First-principles data

r2SCAN+rVV10 run on C₁₂H₁₀N₁₀Zn (space group P1̄) finished: avg. Bader charge (Zn) = 1.27 e, avg. Bader charge (C) = 0.37 e, avg. Bader charge (N) = -0.70 e, avg. Bader charge (H) = 0.13 e
r2SCAN run on Sr₂Rh₂Sn (space group Fdd2) finished: avg. Bader charge (Sr) = 1.31 e, avg. Bader charge (Rh) = -1.20 e, avg. Bader charge (Sn) = -0.21 e
r2SCAN run on CuAgAuZn (space group I4̄m2) finished: avg. Bader charge (Cu) = 0.21 e, avg. Bader charge (Ag) = -0.05 e, avg. Bader charge (Au) = -0.66 e, avg. Bader charge (Zn) = 0.51 e
r2SCAN+rVV10 run on Fr2OsO3 (space group P63/mmc) finished: avg. Bader charge (Fr) = 0.88 e, avg. Bader charge (Os) = 1.44 e, avg. Bader charge (O) = -1.07 e
r2SCAN run on SrCaLa2Ni (space group P4/mmm) finished: avg. Bader charge (Sr) = 0.77 e, avg. Bader charge (Ca) = 1.17 e, avg. Bader charge (La) = 0.10 e, avg. Bader charge (Ni) = -2.13 e
r2SCAN run on WCrAl (space group P3m1) finished: avg. Bader charge (W) = -1.36 e, avg. Bader charge (Cr) = 0.13 e, avg. Bader charge (Al) = 1.23 e
r2SCAN+rVV10 run on BaSnS₂ (space group Pm) finished: avg. Bader charge (Ba) = 1.45 e, avg. Bader charge (Sn) = 0.91 e, avg. Bader charge (S) = -1.18 e
r2SCAN run on NaLi₂AcAs₂ (space group P3̄m1) finished: avg. Bader charge (Na) = 0.79 e, avg. Bader charge (Li) = 0.86 e, avg. Bader charge (Ac) = 1.81 e, avg. Bader charge (As) = -2.16 e
r2SCAN run on Ti₂P (space group Pnma) finished: avg. Bader charge (Ti) = 1.04 e, avg. Bader charge (P) = -2.08 e
r2SCAN run on MgPa₂O₆ (space group Pnnm) finished: avg. Bader charge (Mg) = 1.77 e, avg. Bader charge (Pa) = 2.99 e, avg. Bader charge (O) = -1.29 e
r2SCAN run on NbVMoRu (space group P4mm) finished: avg. Bader charge (Nb) = 0.89 e, avg. Bader charge (V) = 0.87 e, avg. Bader charge (Mo) = -0.58 e, avg. Bader charge (Ru) = -1.19 e
r2SCAN run on YAg₃Ga (space group Pmmn) finished: avg. Bader charge (Y) = 1.73 e, avg. Bader charge (Ag) = -0.53 e, avg. Bader charge (Ga) = -0.12 e
r2SCAN run on Y2Cu7In3 (space group P2/m) finished: avg. Bader charge (Y) = 1.69 e, avg. Bader charge (Cu) = -0.39 e, avg. Bader charge (In) = -0.22 e
r2SCAN run on Pr2Ti3O8Cl2 (space group Pbcn) finished: avg. Bader charge (Pr) = 2.26 e, avg. Bader charge (Ti) = 2.31 e, avg. Bader charge (O) = -1.24 e, avg. Bader charge (Cl) = -0.76 e
r2SCAN run on Hf₄RhPd₃ (space group Pm) finished: avg. Bader charge (Hf) = 1.64 e, avg. Bader charge (Rh) = -1.79 e, avg. Bader charge (Pd) = -1.59 e
r2SCAN+rVV10 run on Cs₃Rb₂US₆ (space group C2/m) finished: avg. Bader charge (Cs) = 0.80 e, avg. Bader charge (Rb) = 0.81 e, avg. Bader charge (U) = 2.21 e, avg. Bader charge (S) = -1.04 e
r2SCAN run on Y₂CoRh (space group P4/mmm) finished: avg. Bader charge (Y) = 1.52 e, avg. Bader charge (Co) = -1.23 e, avg. Bader charge (Rh) = -1.82 e
r2SCAN run on Y₅PtZn₄ (space group P4/mmm) finished: avg. Bader charge (Y) = 1.54 e, avg. Bader charge (Pt) = -2.01 e, avg. Bader charge (Zn) = -1.42 e
r2SCAN run on CeMgTl (space group P-62m) finished: avg. Bader charge (Ce) = 1.31 e, avg. Bader charge (Mg) = 1.26 e, avg. Bader charge (Tl) = -2.57 e
r2SCAN+rVV10 run on (NH4)4(HTeOF3)(HTeSO5F3)(SO4) (space group P1) finished: avg. Bader charge (N) = -1.18 e, avg. Bader charge (H) = 0.53 e, avg. Bader charge (Te) = 2.64 e, avg. Bader charge (S) = 4.06 e, avg. Bader charge (O) = -1.38 e, avg. Bader charge (F) = -0.73 e
r2SCAN run on NiRuSb₄ (space group P2/m) finished: avg. Bader charge (Ni) = -0.24 e, avg. Bader charge (Ru) = -0.42 e, avg. Bader charge (Sb) = 0.16 e
r2SCAN run on Ho₂Ni₂Al (space group Immm) finished: avg. Bader charge (Ho) = 1.37 e, avg. Bader charge (Ni) = -1.57 e, avg. Bader charge (Al) = 0.40 e
r2SCAN+rVV10 run on C₈H₁₈N₃S₃V (space group P2₁) finished: avg. Bader charge (N) = -0.80 e, avg. Bader charge (H) = 0.04 e, avg. Bader charge (V) = 1.72 e, avg. Bader charge (C) = 0.16 e, avg. Bader charge (S) = -0.46 e
r2SCAN run on Ca3Sn2 (space group P43212) finished: avg. Bader charge (Ca) = 1.32 e, avg. Bader charge (Sn) = -1.97 e